DFT results

DFT (PBEsol) run on InAlN2 (space group Pmc21), (010) surface, 5.8 Å film finished: γ_surf = 1.52 J m-2
DFT (LDA) run on BiGaNi2 (space group Pmn21, no. 31), (100) slab, 4.0 Å film (remark: doubtful: it includes the strain energy of another functional's geometry) finished: γ_surf = 1.36 J m-2
DFT (PBEsol) run on Ti2NbAl3 (space group P-3m1), (10-10) surface, 7.8 Å film finished: γ_surf = 2.05 J m-2
PBEsol+D3(BJ) run on ordered CdSe0.6Te0.4 (space group Imm2, no. 44), (100) slab, 9.0 Å film (remark: doubtful: it includes the strain energy of another functional's geometry) finished: γ_surf = 0.52 J m-2
SevenNet-0 (machine-learned potential) run on ordered AlP0.5As0.5 (space group Cm, no. 8), (010) slab, 9.9 Å film finished: γ_surf = 0.70 J m-2
MACE-MPA-0 (machine-learned potential) run on PtGeO3 (space group Cc, no. 9), (010) slab, 17.6 Å film finished: γ_surf = 1.08 J m-2
optB88-vdW run on epsilon-tantalum(III) nitride (space group P-62m, no. 189), (10-10) slab, 6.0 Å film (remark: doubtful: it includes the strain energy of another functional's geometry) finished: γ_surf = 3.63 J m-2
DFT (r2SCAN) run on 3C-aluminium nitride, (110) slab, 18.6 Å film (remark: doubtful: it includes the strain energy of another functional's geometry) finished: γ_surf = 2.53 J m-2
DFT (PBE) run on wurtzite gallium monophosphide, (10-10) slab, 9.9 Å film finished: γ_surf = 0.63 J m-2; vs observed: GaP (F-43m): surface energy = 1.5 J/m² (single crystal, (110) face, indentation bend fracture)
DFT (PBEsol) run on HfSi (space group P63/mmc), (10-10) surface, 6.4 Å film finished: γ_surf = 1.52 J m-2
MACE-MPA-0 (machine-learned potential) run on ordered Mg0.5Zn0.5O (space group P-6m2, no. 187), (11-20) slab, 5.3 Å film finished: γ_surf = 1.06 J m-2
optB88-vdW run on ZnCuAgPt (space group Pmm2, no. 25), (110) slab, 6.7 Å film (remark: doubtful: it includes the strain energy of another functional's geometry) finished: γ_surf = 1.14 J m-2